We ran HSE06 on Sc2InN (space group R-3m, No. 166) and found that its volume is 17.1 A^3/atom.
When NaO2Cl (space group Cmcm, No. 63) is calculated with SevenNet-l3i5 (machine-learned potential) (remark: doubtful: it relaxed to a cell whose proportions differ from the given one's by over 8%), the volume is 18.5 A^3/atom.